Si₄TaZr (F222, No. 22)
functional: PET-OMat-S (machine-learned potential)
arithmetic mean of the Voigt and Reuss shear moduli: 109.3 GPa
VRH Young's modulus: 263.8 GPa

Au2ClI (Amm2)
functional: PBE+D3(BJ)
enthalpy of formation: -0.14 eV atom⁻¹

Ba₂SSe (P4/mmm, No. 123)
functional: PBE
lowest optical-branch frequency at the BZ center (negative for an imaginary mode): 57.12 cm-1

Cs₂N₂O₃S₃ (Pm, No. 6)
functional: PBEsol
remark: doubtful
electron effective mass: 1.32 m₀